DFT results

Crystal & Symmetry & Method & ΔH$_{f}$ [eV per atom] & observed \\
\hline
tetragonal GaRuSc$_{4}$ & No. 123 & DFT (r2SCAN) & -0.5 & - \\
monoclinic Ga$_{3}$IrTi$_{6}$ & No. 11 & DFT (r2SCAN) & -0.5 & - \\
Rb3Ce2CrS6 & C2/m & r2SCAN+rVV10 & -1.8 & - \\
monoclinic Ga$_{2}$STe$_{2}$ & No. 9 & r2SCAN+rVV10 & -0.5 & - \\
monoclinic CrCsF$_{6}$Ti & No. 5 & r2SCAN+U & -3.3 & - \\
orthorhombic O$_{4}$TeZn & No. 60 & DFT (r2SCAN) & -1.3 & - \\
Ca8Mg2In & Imm2 & DFT (r2SCAN) & -0.1 & - \\
hexagonal ytterbium dihydride & No. 194 & DFT (r2SCAN) & -0.7 & YbH2 (Pnma): formation enthalpy -43.3 kcal/mol, or -0.626 eV/atom (from dissociation pressures) \\
Sr6Rh2Pt & P-31m & DFT (r2SCAN) & -0.3 & - \\
monoclinic Cu$_{2}$SSeTeZr & No. 12 & DFT (r2SCAN) & -0.8 & - \\
tetragonal N$_{6}$W$_{2}$Y$_{3}$ & No. 139 & DFT (r2SCAN) & -1.3 & - \\
cubic EuH$_{6}$IrRb & No. 216 & DFT (r2SCAN) & -0.6 & - \\
tetragonal AgCa$_{2}$Pt$_{4}$Sn$_{3}$ & No. 115 & DFT (r2SCAN) & -0.7 & - \\
monoclinic AgNpO$_{8}$Pb$_{2}$ & No. 12 & DFT (r2SCAN) & -1.5 & - \\
orthorhombic Ba$_{3}$Sn$_{11}$ & No. 71 & DFT (r2SCAN) & -0.3 & - \\
alpha-magnesium metal & - & DFT (r2SCAN) & 0.0 & - \\
monoclinic Cl$_{5}$LiTlTm & No. 15 & r2SCAN+rVV10 & -2.2 & - \\
cubic BiHfKO$_{6}$Sr & No. 216 & DFT (r2SCAN) & -2.4 & - \\
K2CeI2Cl4 & C2/m & r2SCAN+rVV10 & -2.0 & - \\
orthorhombic CdSb$_{2}$Yb$_{2}$ & No. 36 & r2SCAN+rVV10 & -0.9 & - \\
orthorhombic FeHfSn & No. 63 & DFT (r2SCAN) & -0.1 & - \\
orthorhombic Al$_{3}$GaSr$_{2}$ & No. 25 & DFT (r2SCAN) & -0.4 & - \\
orthorhombic Ga$_{13}$Sn$_{3}$ & No. 38 & DFT (r2SCAN) & 0.1 & - \\
tetragonal Ca$_{2}$Ga$_{3}$GeNi$_{4}$ & No. 115 & DFT (r2SCAN) & -0.5 & - \\
LaCu6Au6 & Immm & DFT (r2SCAN) & -0.3 & - \\
triclinic La$_{2}$N$_{5}$V$_{2}$ & No. 1 & DFT (r2SCAN) & -1.4 & - \\
tetragonal Li$_{2}$SiTe$_{4}$Zn & No. 82 & r2SCAN+rVV10 & -0.6 & - \\
orthorhombic MoTaZr & No. 74 & DFT (r2SCAN) & -0.1 & - \\
monoclinic CCo$_{2}$Si$_{2}$Y$_{2}$ & No. 12 & DFT (r2SCAN) & -0.7 & - \\
rhombohedral Ba$_{2}$Zn$_{3}$ & No. 166 & DFT (r2SCAN) & -0.1 & - \\
Li2CaNiF6 & R3 & r2SCAN+U & -3.2 & - \\
Ca2MgSi2 & C2/m & DFT (r2SCAN) & -0.5 & - \\